{"formula": "MgIr6Ga5", "sg": "Cmmm", "xc": "DFT-r2SCAN", "mean atomic volume [Å³ per atom]": 13.9}
{"formula": "Fr2Ba2(CO3)3", "sg": "I2_13", "xc": "DFT-r2SCAN", "mean atomic volume [Å³ per atom]": 17.9}
{"formula": "RbMnO2", "sg": "P-1", "xc": "r2SCAN+U", "mean atomic volume [Å³ per atom]": 17.2}
{"formula": "ScFe2NiC", "sg": "P4/mmm", "xc": "DFT-r2SCAN", "mean atomic volume [Å³ per atom]": 11.8}